Computed values

Crystal, Symmetry, Case, Functional, Remark, Result
InGaZnO4 in a low-density amorphous state at 5.53 g/cm³, -, "O atom (bonded to 1 In, 1 Ga and 2 Zn; 2.44 Å from the defect) at an O vacancy holding two H (charge 0; as two H on metals; the missing O was bonded to 2 In, 1 Ga and 1 Zn; nearest metals Ga at 1.7 Å, Zn at 2.1 Å, In at 2.5 Å, In at 2.8 Å and Ga at 2.9 Å)", r2SCAN, not checked against measurements; a learned potential made the glass; with the core hole its sign may differ, "O 1s binding energy shift in the initial-state approximation, relative to the O mean in the pristine film 0.31 eV; initial-state contribution to the O 1s binding energy shift, referenced to the same atom with no defect present 0.24 eV"
isolated Ar⁰–K⁰ atom pair, -, "most stable electronic state found, E = 0 for the dissociated atoms", scalar-relativistic CCSD(T), not checked against measurements, interaction energy at a separation of 1.6 Å 15.16 eV; interaction energy at a separation of 1.8 Å 7.863 eV; interaction energy at a separation of 2 Å 3.952 eV; interaction energy at a separation of 2.2 Å 1.951 eV; interaction energy at a separation of 2.4 Å 0.962 eV; interaction energy at a separation of 2.6 Å 0.484 eV
SiHCl* → SiH* + Cl* on Cu(111), -, -, RPBE//rev-vdW-DF2, not checked against measurements, reaction energy for separately adsorbed reactants and products 0.19 eV
HCO* → CO* + H* on Co(0001), -, -, r2SCAN+rVV10//rev-vdW-DF2, not checked against measurements, reaction energy for separately adsorbed reactants and products -1.00 eV
gas-phase EI fragmentation pathway PO2I + e⁻ → PO2 + I⁺ + 2e⁻, -, -, CCSD(T)//ωB97X-D3(BJ), not checked against measurements, thermodynamic threshold energy at 0 K 12.40 eV
gaseous Ti(NH2)2(NMe2)2, -, -, PBE0-D3(BJ), -, "magnitude of the dipole moment 0.41 D; HOMO energy level -6.05 eV; calculated HOMO/LUMO gap, ΔE_H-L 5.61 eV; zero-point vibrational energy (ZPVE) 558.6 kJ/mol; S⦵(298 K) 506 J/(mol K); harmonic frequency of the strongest IR band 2970 cm⁻¹"
gaseous SiPhF2, -, name: difluoro(phenyl)silicon, B2GP-PLYP-D3(BJ)//ωB97X-D3(BJ), not checked against measurements, VIE 8.31 eV; adiabatic IP 7.03 eV; vertical electron affinity 1.12 eV; adiabatic electron affinity (AEA) 1.79 eV; vertical detachment energy of the anion 2.52 eV
Ge (germanium), Fd-3m, "Ge recoil, individual trajectory, 144-atom cell, T = 0 K, struck atom bound to 4 Ge atoms and given 17.2 eV of kinetic energy, directed about 3° from [100] and 52° from the direction of a bonding partner, Ge atom 1.5 Å forward along the recoil axis at a lateral offset of 1.9 Å", r2SCAN molecular dynamics, -, displacement of the primary knock-on atom from its lattice site at 59.53 fs 3.21 angstrom; displacement of the primary knock-on atom from its lattice site at 89.51 fs 4.00 angstrom; displacement of the primary knock-on atom from its lattice site at 133.52 fs 4.12 angstrom; displacement of the primary knock-on atom from its lattice site at 201.02 fs 4.67 angstrom; displacement of the primary knock-on atom from its lattice site at 297.63 fs 5.44 angstrom; displacement of the primary knock-on atom from its lattice site at 446.23 fs 5.44 angstrom
gaseous SnH2(OMe)⁺, -, "singlet, cation of: dihydrido(methoxo)tin", ωB97X-D3(BJ), -, zero-point vibrational energy 1.510 eV; lowest harmonic wavenumber ν̃_min 107 cm⁻¹; highest harmonic frequency ω_max 3188 cm⁻¹
β-trisilicon tetranitride, -, "nitrogen on the silicon site, total magnetic moment 1 μB for q = 0 and 0 μB for q = -1, metastable configuration at q = -1", HISS, such values missed their lab check, "energy released on relaxing charge state 0 from the equilibrium geometry of charge state -1 to its own 0.74 eV; Huang–Rhys factor in charge state 0, starting from the geometry of charge state -1 10; ħω_eff, charge state q = 0, along the 0/-1 configuration coordinate 62 meV; energy released on relaxing charge state -1 from the equilibrium geometry of charge state 0 to its own 0.74 eV; Huang–Rhys factor in charge state -1, starting from the geometry of charge state 0 10; ħω_eff, charge state q = -1, along the 0/-1 configuration coordinate 60 meV"
"SiH2Cl2 on the OH/H-terminated Si0.5Ge0.5(100) surface (OH on each dimer's Si, H on its Ge, on alternate sides of the row)", -, "molecular adsorbate, areal density 0.82 nm⁻²", rev-vdW-DF2//r2SCAN+rVV10, not checked against measurements; one random arrangement of the alloy, ΔE_ads (negative means binding) -0.47 eV
gaseous SbBr3⁻, -, "doublet, anion of: antimony tribromide", ωB97X-D3(BJ), -, zero-point vibrational energy 0.046 eV
"amorphous mixed oxide of indium, gallium and zinc in the atomic proportions 2:1:1", -, "O atom (bonded to 3 In and 1 Zn at 2.00 to 2.44 Å), defect-free quenched configuration #4", r2SCAN with semicore states, such values missed their lab check; a learned potential made the glass, ¹⁷O quadrupolar coupling constant C_Q -2.54 MHz
one Bi atom on free-standing monolayer 1H-MoTe2 with one Mo vacancy, -, -, rev-vdW-DF2 on r2SCAN+rVV10 geometries, the same calculation in r2SCAN+rVV10 missed its lab check, "adsorption energy at the most stable site, relative to the isolated atom (positive = bound) 2.93 eV; relative energy of the permeation transition state (reference: isolated atom) -0.73 eV; most favorable site energy, adatom on the perfect sheet as reference -2.47 eV; energy at the top of the pass-through path measured from the adatom state on the pristine monolayer -0.27 eV"
gas-phase oxidative addition Rh(EtCp)(CO) + HCl → RhH(EtCp)Cl(CO), -, -, ωB97X-D3(BJ), -, interatomic distance of the former Cl–H bond in the product 2.67 angstrom; MBO(Cl···H) for the cleaved bond in the product 0.00; length of the newly formed Rh–Cl bond in the product 2.33 angstrom; Rh–Cl Mayer bond order in the product (new bond) 0.83; length of the newly formed Rh–H bond in the product 1.54 angstrom; Rh–H Mayer bond order in the product (new bond) 0.85
OH-terminated monoclinic HfO2(-111) (2.3 terminal and 2.3 bridging OH nm⁻²), -, "reaction O-H* + SiMe3(NMe2) → O-SiMe3* + HNMe2 (SiMe3(NMe2) = (dimethylamino)trimethylsilane), surface cell area 1.31 nm²", r2SCAN+rVV10, the reference surface relaxed to a lower form, "d_Si-O (new bond, product state) 1.66 angstrom"
SiI2 adsorbed on Mo(111), -, -, rev-vdW-DF2, -, ΔZPE of adsorption 0.02 eV; Bader charge on the adsorbate (net) -0.63 e; adsorption-induced work function change at a coverage of one adsorbate per 1.2 nm² 0.15 eV; maximum harmonic vibrational wavenumber of the adsorbate 294 cm⁻¹
isolated Fe⁰–Xe⁰ atom pair, -, "most stable electronic state found, E = 0 for the dissociated atoms", scalar-relativistic CCSD(T), not checked against measurements, interaction energy at a separation of 2 Å 3.865 eV; interaction energy at a separation of 2.6 Å 0.901 eV; interaction energy at a separation of 2.8 Å 0.598 eV; interaction energy at a separation of 3 Å 0.385 eV; interaction energy at a separation of 3.25 Å 0.197 eV
"AlMe2Cl adsorbed on dried amorphous SiO2, with strained, exposed Si and 1.4 free OH per nm²", -, "coverage 0.69 per nm², intact", RPBE-D3//r2SCAN+rVV10, "the same calculation in r2SCAN+rVV10 missed its lab check; one small patch, and a learned potential made the glass; the surface is metastable, as it has a lower form; at best metastable, as a reacted form is lower in r2SCAN+rVV10", adsorption energy referenced to ½ [Me2AlCl]2 -0.91 eV
AuAl2 (gold dialuminide), Fm-3m, "nitrogen interstitial defect, in equilibrium with NH3 and H2 at 1 bar each, compound phases excluded", r2SCAN+rVV10 on rescaled r2SCAN geometries, not checked against measurements, base-10 logarithm of the solid solubility of nitrogen at 100 °C in atoms per matrix atom -24.2; base-10 logarithm of the solid solubility of nitrogen at 400 °C in atoms per matrix atom -12.4; base-10 logarithm of the solid solubility of nitrogen at 800 °C in atoms per matrix atom -6.7
"fluorinated α-Al2O3(0001), with 15.3 F per nm²", -, "reaction Al(dmae)* + 2 F* → Al vacancy + AlF2(dmae)(g) (dmae = 2-dimethylaminoethoxide) at a top Al atom (originally bonded to 3 O and 3 F), 1.37 nm² cell", rev-vdW-DF2//r2SCAN+rVV10, not checked against measurements, ΔE_des of the etch product 3.13 eV
CH3C overlayer on Rh(111), -, supercell area of 1.01 nm², optB88-vdW//rev-vdW-DF2, "a forced packing, past saturation", "average formation energy per adsorbate with respect to CH4 and H2 gases, 10.9 adsorbates/nm² 1.76 eV; average formation energy per adsorbate with respect to CH4 and H2 gases, 11.9 adsorbates/nm² 2.05 eV"
monoclinic ZrO2, P21/c, "Si on Zr's site, charge -1, spin 1/2, about C1 symmetry, nucleus: O with 3 Zr at 2.06 to 2.17 Å, 2.82 Å from the atom with the most spin", HSE06, -, Fermi contact hyperfine coupling a_iso of ¹⁷O -25.6 MHz; uniaxial hyperfine constant b of the oxygen-17 nucleus (A∥ = a + 2b) -2.36 MHz; electric quadrupole interaction constant eQV_zz/h of O-17 -0.89 MHz; η_Q 0.28; Voronoi atomic spin population ρ 0.033 electrons; s-projected spin magnetization within the atom's PAW sphere 0.003 electrons
reaction W((CH3)3CN)2(N(CH3)2)2* → W(CH3C(CH2)(CH3)N)((CH3)3CN)(N(CH3)2)2* + H* on W(110), -, -, r2SCAN+rVV10//rev-vdW-DF2, the same calculation in rev-vdW-DF2 missed its lab check, activation energy from the adsorbed reactant 0.58 eV; E_TS relative to the gas-phase reactant -4.62 eV